First-principles data

| crystal | case | method | remark | ε_∞ along a | relative permittivity at optical frequencies for E ∥ b | ε_∞ along c |
|---|---|---|---|---|---|---|
| TiO2:Si (rutile, 1 Si_Ti in 8 f.u.) | coherent (110) epilayer on IrO2 substrate, SG Cm, ideal rutile crystal axes (a ≤ b) | LDA | the same calculation in PBEsol on the r2SCAN+rVV10 structure missed its lab check; for one orientation of the dopants | 6.92 | 6.92 | 6.96 |
| rutile TiO2 with 2 Sc for Ti and 1 O vacancy in 8 formula units | lowest arrangement found, (110) film clamped to the lattice of IrO2, space group Imm2, the ideal rutile cell's axes a ≤ b | LDA | the same calculation in PBEsol on the r2SCAN+rVV10 structure missed its lab check; for one orientation of the dopants | 5.85 | 5.85 | 6.43 |
| rutile TiO2 | (100) film strained 50% of the way to the lattice of RhO2, space group Pnn2, the ideal rutile cell's axes | PBEsol on r2SCAN+rVV10 geometries | this method missed its lab check | 7.62 | 7.55 | 8.76 |
| perovskite-type SrTiO3 with 2 Y on the Ti sublattice and 1 vacancy on the O sublattice per 8 formula units | zero-stress geometry in P1, lowest-energy atomic arrangement found, axes chosen so that a_pc ≤ b_pc ≤ c_pc | GGA-PBEsol | the same calculation in PBEsol on the r2SCAN+rVV10 structure missed its lab check | 5.00 | 4.88 | 4.75 |
| anatase TiO2 with 4 Sc for Ti and 2 O vacancies in 8 formula units | lowest arrangement found, stress-free, space group C2/m, the ideal anatase cell's axes a ≤ b | LDA | the same calculation in PBEsol on the r2SCAN+rVV10 structure missed its lab check; the anatase cell is partly reconstructed | 4.55 | 4.70 | 4.85 |
| SrTiO3-based perovskite alloy with 1 La on the Sr sublattice and 1 Al on the Ti sublattice per 4 formula units | lowest arrangement found, (001) film clamped to the lattice of SrVO3, space group P2, pseudocubic axes a ≤ b | GGA-PBEsol | the same calculation in PBEsol on the r2SCAN+rVV10 structure missed its lab check; for one orientation of the dopants | 5.65 | 5.78 | 5.69 |
| anatase TiO2 with 4 Ta_Ti + 1 Ti vacancy per 16 f.u. | most stable configuration found, cell and ions fully relaxed, P-4m2 symmetry, ideal anatase axes (a ≤ b) | PBEsol on r2SCAN+rVV10 geometries | this method missed its lab check | 6.32 | 6.32 | 5.78 |
| (La, Cl) co-doped rutile TiO2 with 1 La replacing Ti and 1 Cl replacing O in 8 formula units | stress-free Imm2 phase, lowest-energy configuration sampled, parent rutile axes ordered a ≤ b | PBEsol on r2SCAN+rVV10 geometries | this method missed its lab check | 5.81 | 5.81 | 6.49 |
| r-TiO2 (rutile phase) | (111) film at +3% biaxial strain, space group Cc, the ideal rutile cell's axes a ≤ b | GGA-PBEsol | the same calculation in PBEsol on the r2SCAN+rVV10 structure missed its lab check | 6.66 | 6.66 | 8.41 |
| anatase-phase TiO2 with 1 Mg substituted for Ti and 1 O atom removed in a cell of 8 formula units | lowest-energy arrangement identified, unstressed, Cm, a ≤ b in the ideal anatase setting | LDA | the same calculation in PBEsol on the r2SCAN+rVV10 structure missed its lab check; the anatase cell is probably only metastable | 5.94 | 5.36 | 5.54 |
| superlattice of alternating rutile TiO2 and ZrO2 layers in the (101) orientation | 1 then 1 cation planes per repeat, zero-stress cell, Pc (No. 7), axes as in ideal rutile | GGA-PBEsol | the same calculation in PBEsol on the r2SCAN+rVV10 structure missed its lab check | 5.65 | 5.83 | 6.59 |
| perovskite modification of SrSnO3 | (001)-oriented film under -3% biaxial strain, space group I4/mcm, pseudocubic setting with a ≤ b | PBEsol on r2SCAN+rVV10 geometries | this method missed its lab check | 4.30 | 4.30 | 4.44 |